First-principles data

Compound, Space group, System, Functional, Remark, Result
C48H26N20, "P-1, triclinic", -, HSE06+D3(BJ), doubtful: the gap is so narrow that the bands may be crossed or inverted, theoretical band gap 0.1 eV
C5H4N2O3Se2, "P-1, triclinic", -, N12-SX, -, theoretical band gap 3.0 eV
Li4ZrS4, I-42m, -, DFT-PBEsol, -, elastic Debye temperature 296.8 K
CsMnRuO6, P-31m, -, BEEF-vdW, doubtful, magnetic moment 0.2 μB/atom
Ag1 Au1 Ni1 Sn1, "P3m1, trigonal", P = 10 GPa, DFT (r2SCAN), -, density of states within about 0.2 eV of the Fermi level 0.353 states/eV per atom
B3 Co2, "P6_3/mmc, hexagonal", -, MACE-MPA-0 (machine-learned potential), doubtful: it relaxed to a cell whose proportions differ from the given one's by over 8%, elastic constant C44 167.2 GPa; Poisson's ratio (Hill average) 0.355; longitudinal speed of sound in a polycrystal 7.545 km/s; transverse speed of sound in a polycrystal 3.581 km/s; elastic Debye temperature 602.0 K
VFeCoRh, Pmmm, -, DFT (r2SCAN), doubtful, formation energy -0.2 eV/atom
C12 Zr1, "Fm-3m, cubic", with the lattice vectors of ZrB12, hybrid DFT (HSE06), -, theoretical band gap 0.0 eV
Ag1 Cu2 O10 S2, "C2/m, monoclinic", P = 7.5 GPa, DFT (r2SCAN), -, change in volume -10.91 %
Ba1 Mo2 O11 Se2, "Cmc2_1, orthorhombic", "+2.25% biaxial strain in (010), no Poisson relaxation", optB88-vdW, -, theoretical band gap 2.2 eV
F2 Xe1, "I4/mmm, tetragonal", P = 4 GPa, HSE06+D3, -, change in volume -20.39 %
Ti4CoAl3, Cm, +1% biaxial strain in the (001) plane, PET-OMat-S (machine-learned potential), -, volume 16 Å³/atom
Mg3BN3, P4/mmm, "+1.5% biaxial strain in the (100) plane, other dimensions held", hybrid DFT (HSE06), -, mean distance to the nearest neighbour 1.763 Å; shortest distance from Mg to its first shell of neighbours 2.042 Å; longest distance from Mg to its first shell of neighbours 2.273 Å
cubic Laves phase ScCo2, -, -, optB86b-vdW, -, magnetic moment 0.0 μB/atom
CH4, "I-43m, cubic", -, HSE06+D3, without LO-TO splitting, highest zone-center phonon 3165 cm-1
FeCoPt2, Pmmm, -, SevenNet-l3i5 (machine-learned potential), -, volume 13 Å³/atom
Cu1 Ga1 S1 Se1, "P-4, tetragonal", -, DFT (r2SCAN), -, density 5.027 g/cm³; mean distance to the nearest neighbour 2.335 Å; lattice constant a 5.465 Å; lattice constant c 10.81 Å; mean distance from the Ga site to its 4 nearest neighbours 2.364 Å
Al4 Gd1 Nb2, "I4/mmm, tetragonal", -, hybrid DFT (HSE06), -, theoretical band gap 0.0 eV
Mo3 Re1 Se4 Te4, "Pm, monoclinic", "+1% [010] uniaxial strain, lateral dimensions fixed", rev-vdW-DF2, -, "density of states within about 0.4 eV of the Fermi level 0.294 states/eV per atom; energy relative to the unstrained cell 1.030 meV/atom; uniaxial stress, positive in tension 1.299 GPa"
Ga2 Hf2 Nb1, "P4/mbm, tetragonal", -, BLYP, doubtful: it includes the strain energy of another functional's geometry, formation energy -0.3 eV/atom
Co2 Pt7, "P-31m, trigonal", -, PET-OMat-S (machine-learned potential), -, volume 15 Å³/atom
Ga1 Hf1 S2, "R-3m, rhombohedral", -, DFT (r2SCAN), -, formation energy -1.2 eV/atom
Al3 Ni2 Ru4 Si1 Ti2, "I4mm, tetragonal", -, DFT (r2SCAN), -, density of states within about 0.4 eV of the Fermi level 0.323 states/eV per atom
C12H8Br2CuN4, "P-1, triclinic", -, N12, -, largest spin moment on one atom 0.441 μB